DFT results

PET-OMat-S (machine-learned potential) gives Ru6PtNi2 (P-3m1) a lowest optical phonon at the zone centre (negative if imaginary) of 45.37 cm⁻¹. r²SCAN predicts that Mn3Fe2Co2 (R3m) ((0001) plane strained biaxially by -0.5%) has a density of states within about 0.2 eV of the Fermi level of 1.405 states/eV per atom, an energy relative to the unstrained cell of 1.086 meV/atom and a mean in-plane stress, positive in tension of -3.561 GPa. LAK gives TiCoSi (Pnma) (+2% strain along the [100] axis, no transverse cell relaxation) a density of states within about 0.4 eV of the Fermi level of 0.675 states/eV per atom. PBEsol+DMFT predicts that BaEr2CoO5 (Immm) has a largest lasting moment of a d shell in the paramagnet of 2.786 μB and a largest instantaneous moment of a d shell of 2.834 μB. r²SCAN gives TaRh (Pm-3m) a formation energy of -0.3 eV per atom. HSE06 gives sodium dimolybdate (P-1) (remark: doubtful) a hole mass (harmonic mean over directions) of 3.985 m_e. r²SCAN gives SnPb4Se5 (R-3m) a formation energy of -0.6 eV per atom. MACE-MPA-0 (machine-learned potential) gives Mn4FeRu3Ni4Sn4 (P-43m) a formation energy of -0.1 eV per atom. r2SCAN+rVV10 gives Sc2Si4O11 (P-1) a volume of 14 Å³ per atom. LDA gives In2AsAl2P5 (I-4m2) (remark: doubtful) a density of states within about 0.2 eV of the Fermi level of 0.110 states/eV per atom. r²SCAN gives Fe3CoPd2Ni6 (P4mm) (+0.5% biaxial strain in the (110) plane) a calculated band gap of 0.0 eV. B3LYP gives Cs2AgCoCl6 (P-3m1) a calculated smallest direct gap of 2.807 eV.